Computed values

With DFT-PBEsol, we obtain for CaSr₂BaSeS₃ [Pm] a vL (polycrystal) of 4.827 km/s, a polycrystalline shear wave velocity of 2.807 km/s and a Debye temperature derived from elastic moduli of 306.4 K.
Calculations on Ba2GaTaO6 [Fm-3m] with MACE-MPA-0 (machine-learned potential) yield a vL (polycrystal) of 5.734 km/s, a polycrystalline shear wave velocity of 3.209 km/s and a Debye temperature derived from elastic moduli of 445.9 K.
Calculations on Ga₃AlTi₂Lu [Fmm2] with DFT-PBEsol yield a vL (polycrystal) of 5.292 km/s, a polycrystalline shear wave velocity of 3.115 km/s and a Debye temperature derived from elastic moduli of 400.2 K.
Calculations on Si₃GeC₆ [Cm] with DFT-PBEsol yield a vL (polycrystal) of 9.700 km/s, a polycrystalline shear wave velocity of 5.475 km/s and a Debye temperature derived from elastic moduli of 841.0 K.
With DFT-PBEsol, we obtain for TaFe3Ni2 [Fmm2] a vL (polycrystal) of 5.260 km/s, a polycrystalline shear wave velocity of 2.465 km/s and a Debye temperature derived from elastic moduli of 358.8 K.
Calculations on AlPd₃ [P4/mbm] with EAM (force field) (remark: doubtful) yield a vL (polycrystal) of 4.711 km/s, a polycrystalline shear wave velocity of 2.135 km/s and a Debye temperature derived from elastic moduli of 289.6 K.
Calculations on AuPtCaSr [F4̄3m] with PET-MAD-S 1.6 (machine-learned potential) yield a vL (polycrystal) of 3.107 km/s, a polycrystalline shear wave velocity of 1.586 km/s and a Debye temperature derived from elastic moduli of 183.2 K.
With DFT-r2SCAN, we obtain for GaFeMn₂ [P4/mmm] (remark: doubtful: it relaxed to a cell whose proportions differ from the given one's by over 8%) a vL (polycrystal) of 5.576 km/s, a polycrystalline shear wave velocity of 3.187 km/s and a Debye temperature derived from elastic moduli of 444.0 K.
Calculations on Al₄InSb₄P [Cm] with SevenNet-l3i5 (machine-learned potential) yield a vL (polycrystal) of 4.234 km/s, a polycrystalline shear wave velocity of 2.181 km/s and a Debye temperature derived from elastic moduli of 236.2 K.
Calculations on Nb6Mn4AgPd [I4/mmm] with DFT-PBEsol yield a vL (polycrystal) of 5.757 km/s, a polycrystalline shear wave velocity of 2.857 km/s and a Debye temperature derived from elastic moduli of 388.2 K.
With DFT-PBEsol, we obtain for RhYSe [F4̄3m] a vL (polycrystal) of 4.682 km/s, a polycrystalline shear wave velocity of 2.278 km/s and a Debye temperature derived from elastic moduli of 279.9 K.
Calculations on Ga₄In₂NP₄As [P1] with DFT-PBEsol yield a vL (polycrystal) of 5.411 km/s, a polycrystalline shear wave velocity of 3.035 km/s and a Debye temperature derived from elastic moduli of 368.5 K.
Calculations on La2InSi2 [Immm] with DFT-PBEsol yield a vL (polycrystal) of 4.598 km/s, a polycrystalline shear wave velocity of 2.663 km/s and a Debye temperature derived from elastic moduli of 304.0 K.
With DFT-PBEsol, we obtain for Lu₂AsPO₈ [I4̄m2] a vL (polycrystal) of 5.967 km/s, a polycrystalline shear wave velocity of 3.143 km/s and a Debye temperature derived from elastic moduli of 455.9 K.
With DFT-HSE06, we obtain for CuSc₃O [Pm3̄m] a vL (polycrystal) of 7.058 km/s, a polycrystalline shear wave velocity of 4.317 km/s and a Debye temperature derived from elastic moduli of 559.5 K.
With DFT-PBEsol, we obtain for half-Heusler PtScSb a vL (polycrystal) of 4.625 km/s, a polycrystalline shear wave velocity of 2.486 km/s and a Debye temperature derived from elastic moduli of 299.7 K.
Calculations on Cu₂ScMg [Fm3̄m] with SevenNet-l3i5 (machine-learned potential) yield a vL (polycrystal) of 5.233 km/s, a polycrystalline shear wave velocity of 2.489 km/s and a Debye temperature derived from elastic moduli of 330.4 K.
With DFT-PBEsol, we obtain for InGaAl4N3P3 [Cm] a vL (polycrystal) of 7.213 km/s, a polycrystalline shear wave velocity of 3.937 km/s and a Debye temperature derived from elastic moduli of 521.6 K.
With PET-OMat-S (machine-learned potential), we obtain for In₄GaAsN₄ [Cm] a vL (polycrystal) of 5.081 km/s, a polycrystalline shear wave velocity of 2.729 km/s and a Debye temperature derived from elastic moduli of 351.7 K.
With MACE-MPA-0 (machine-learned potential), we obtain for RuMn₂Cr [Fm3̄m] a vL (polycrystal) of 5.396 km/s, a polycrystalline shear wave velocity of 2.790 km/s and a Debye temperature derived from elastic moduli of 393.9 K.
Calculations on Mg2Hf2As3P [Pm] with DFT-PBEsol yield a vL (polycrystal) of 4.625 km/s, a polycrystalline shear wave velocity of 2.586 km/s and a Debye temperature derived from elastic moduli of 317.9 K.
Calculations on AuPdSr₂N [P4/mmm] with DFT-PBEsol yield a vL (polycrystal) of 3.901 km/s, a polycrystalline shear wave velocity of 2.161 km/s and a Debye temperature derived from elastic moduli of 257.3 K.
Calculations on SnMn₅ [Cmmm] with DFT-PBEsol yield a vL (polycrystal) of 6.175 km/s, a polycrystalline shear wave velocity of 3.449 km/s and a Debye temperature derived from elastic moduli of 495.9 K.
With PET-OMat-S (machine-learned potential), we obtain for Na₂KAs [Fm3̄m] a vL (polycrystal) of 3.649 km/s, a polycrystalline shear wave velocity of 2.061 km/s and a Debye temperature derived from elastic moduli of 230.9 K.
Calculations on Cu₂Lu₂Sr₂Se₃S₃ [Cm] with DFT-PBEsol yield a vL (polycrystal) of 3.991 km/s, a polycrystalline shear wave velocity of 2.226 km/s and a Debye temperature derived from elastic moduli of 265.1 K.
With DFT-r2SCAN, we obtain for ZrHfEu₂P₄ [P2/m] (remark: not the ground state) a vL (polycrystal) of 5.070 km/s, a polycrystalline shear wave velocity of 3.062 km/s and a Debye temperature derived from elastic moduli of 362.3 K.
With BEEF-vdW, we obtain for TiCo3B [Pm-3m] a vL (polycrystal) of 6.980 km/s, a polycrystalline shear wave velocity of 3.822 km/s and a Debye temperature derived from elastic moduli of 572.5 K.
Calculations on CuCs₂Fr₂Br₃ [Cmmm] with DFT-PBEsol yield a vL (polycrystal) of 1.993 km/s, a polycrystalline shear wave velocity of 1.067 km/s and a Debye temperature derived from elastic moduli of 97.85 K.
Calculations on InAgSr [C2/m] with DFT-PBEsol yield a vL (polycrystal) of 3.276 km/s, a polycrystalline shear wave velocity of 1.653 km/s and a Debye temperature derived from elastic moduli of 184.9 K.
With DFT-PBEsol, we obtain for ZrTiSi [Fmmm] a vL (polycrystal) of 6.933 km/s, a polycrystalline shear wave velocity of 4.178 km/s and a Debye temperature derived from elastic moduli of 535.6 K.
With PET-OMAD-S (machine-learned potential), we obtain for Sr₄S₃Se [Pm3̄m] a vL (polycrystal) of 4.738 km/s, a polycrystalline shear wave velocity of 2.780 km/s and a Debye temperature derived from elastic moduli of 304.3 K.
With DFT-PBEsol, we obtain for In₄SrBa₃N₄ [I4mm] a vL (polycrystal) of 3.832 km/s, a polycrystalline shear wave velocity of 2.095 km/s and a Debye temperature derived from elastic moduli of 246.7 K.